Simulation summary

The reaction O-Si(SiCl3)Cl2* + H2 → O-SiH(SiCl3)Cl* + HCl (co-reactant's ligand exchange; following O-H* + Si2Cl6 → O-Si(SiCl3)Cl2* + HCl; the grafted Si is bonded to one O of the surface; SiCl3 = trichlorosilyl) on α-cristobalite SiO2(101) with 4.9 single silanols per nm² (1.63 nm² cell) was studied in r2SCAN+rVV10, where its ΔZPE‡ relative to the adsorbed pre-reaction complex equals 0.06 eV, its ZPE contribution to the barrier height measured from the separated reactants equals 0.12 eV, its change in zero-point energy upon adsorption, before any reaction equals 0.06 eV and its change in zero-point energy from isolated reactants to isolated products equals 0.10 eV.
Within r2SCAN+rVV10, the etch step (*Ge)SiI3 + I(g) → *Ge• + SiI4(g) (I• breaking the last Si-Ge back bond, from the Si side) on Ge(111) with one H on each top Ge atom (surface unit cell of 1.25 nm²) is found to have a change in zero-point energy from the adsorbed state to the transition state of -0.01 eV.